Calculated properties

r2SCAN+rVV10 predicts that a shorted capacitor of tetragonal (P4mm) BaTiO3 (001) between Cr(001) electrodes (16 cation planes thick, ending in TiO2 below and BaO above, bcc Cr strained to fit the film, single domain, polarized away from the top interface, reached by spontaneous reversal from the opposite polarity, planes counted from the interface that the polarization points away from) (remark: not checked against measurements) has a N(EF) in cation plane 1 of 0.038 per eV per cation, a N(EF) in cation plane 2 of 0.42 per eV per cation, a N(EF) in cation plane 3 of 0.0056 per eV per cation, a N(EF) in cation plane 4 of 0.53 per eV per cation, a N(EF) in cation plane 5 of 0.0055 per eV per cation and a N(EF) in cation plane 6 of 0.36 per eV per cation.
r2SCAN+rVV10 gives a short-circuited metal-insulator-metal stack (metal: Al(111), insulator: wurtzite Al0.67Sc0.33N(0001)) (8 cation planes thick, ordered alloy with zigzag chains of the rarer cation, fcc Al strained to fit the film, abrupt single-domain model, with 1 N removed and 1 O added for each outermost cation at its top interface, polarized away from the top interface, planes counted from the interface that the polarization points away from) (remark: not checked against measurements) a N(EF) in cation plane 1 of 0.074 per eV per cation, a N(EF) in cation plane 2 of 0.0024 per eV per cation, a N(EF) in cation plane 3 of 0.00042 per eV per cation, a N(EF) in cation plane 4 of 7.6e-05 per eV per cation, a N(EF) in cation plane 5 of 0.00013 per eV per cation and a N(EF) in cation plane 6 of 0.00055 per eV per cation.
r2SCAN+rVV10 gives a shorted metal-ferroelectric-metal structure of Pca2_1 HfO2(001) with W(110) as top and bottom electrodes (8 cation planes thick, bcc W strained to fit the film, abrupt single-domain model, polarization counted from cubic fluorite, planes counted from the interface that the polarization points away from) (remark: not checked against measurements) a N(EF) in cation plane 1 of 0.11 per eV per cation, a N(EF) in cation plane 2 of 0.0056 per eV per cation, a N(EF) in cation plane 3 of 0.00027 per eV per cation, a N(EF) in cation plane 4 of 2e-05 per eV per cation, a N(EF) in cation plane 5 of 5.7e-05 per eV per cation and a N(EF) in cation plane 6 of 0.00069 per eV per cation.
r2SCAN+rVV10 predicts that a shorted capacitor of tetragonal (P4mm) BaTiO3 (001) between RuO2-ended SrRuO3(001) electrodes (17 cation planes thick, ending in BaO, at -1% biaxial strain, cubic perovskite SrRuO3 strained to fit the film, abrupt single-domain model, planes counted from the interface that the polarization points away from) (remark: not checked against measurements) has a N(EF) in cation plane 1 of 0.022 per eV per cation, a N(EF) in cation plane 2 of 0.015 per eV per cation, a N(EF) in cation plane 3 of 0.00071 per eV per cation, a N(EF) in cation plane 4 of 0.00040 per eV per cation, a N(EF) in cation plane 5 of 1e-05 per eV per cation and a N(EF) in cation plane 6 of 1.6e-05 per eV per cation.
r2SCAN+rVV10 predicts that tetragonal (P4mm) PbTiO3(001) sandwiched between short-circuited Pt(001) electrodes (17 cation planes thick, ending in PbO, fcc Pt strained to fit the film, single domain, with Ba in place of all the outermost cations at its top interface, polarized away from the top interface, planes counted from the interface that the polarization points away from) (remark: not checked against measurements; an interface reacted) has a N(EF) in cation plane 1 of 0.022 per eV per cation, a N(EF) in cation plane 2 of 0.0028 per eV per cation, a N(EF) in cation plane 3 of 0.00029 per eV per cation, a N(EF) in cation plane 4 of 0.00011 per eV per cation, a N(EF) in cation plane 5 of 8.7e-06 per eV per cation and a N(EF) in cation plane 6 of 5.1e-06 per eV per cation.
r2SCAN+rVV10 gives a shorted MIM capacitor with a monoclinic (P21/c) ZrO2(001) dielectric and Mo(110) electrodes (8 cation planes thick, clamped to the polar phase's lattice, twofold axis a along the polar phase's long axis, bcc Mo strained to fit the film, abrupt single-domain model, planes counted from an interface, mean of both sides) (remark: not checked against measurements) a N(EF) in cation plane 1 of 0.105 per eV per cation, a N(EF) in cation plane 2 of 0.0043 per eV per cation, a N(EF) in cation plane 3 of 0.00030 per eV per cation and a N(EF) in cation plane 4 of 1.95e-05 per eV per cation.
r2SCAN+rVV10 predicts that tetragonal (P4mm) PbTiO3(001) sandwiched between short-circuited Al(001) electrodes (17 cation planes thick, ending in PbO, fcc Al strained to fit the film, abrupt single-domain model, planes counted from the interface that the polarization points away from) (remark: not checked against measurements) has a N(EF) in cation plane 1 of 0.039 per eV per cation, a N(EF) in cation plane 2 of 0.014 per eV per cation, a N(EF) in cation plane 3 of 0.0018 per eV per cation, a N(EF) in cation plane 4 of 0.00081 per eV per cation, a N(EF) in cation plane 5 of 5.4e-05 per eV per cation and a N(EF) in cation plane 6 of 3.9e-05 per eV per cation.
r2SCAN+rVV10 predicts that a tetragonal PbZr0.5Ti0.5O3(001) film (space group P4mm) between two short-circuited SrO-terminated SrMoO3(001) electrodes (17 cation planes thick, ending in (Zr,Ti)O2, ordered alloy, cubic perovskite SrMoO3 strained to fit the film, abrupt single-domain model, planes counted from the interface that the polarization points away from) (remark: not checked against measurements) has a N(EF) in cation plane 1 of 0.0069 per eV per cation, a N(EF) in cation plane 2 of 0.00039 per eV per cation, a N(EF) in cation plane 3 of 8.5e-05 per eV per cation, a N(EF) in cation plane 4 of 1.3e-05 per eV per cation, a N(EF) in cation plane 5 of 2.4e-06 per eV per cation and a N(EF) in cation plane 6 of 7.7e-07 per eV per cation.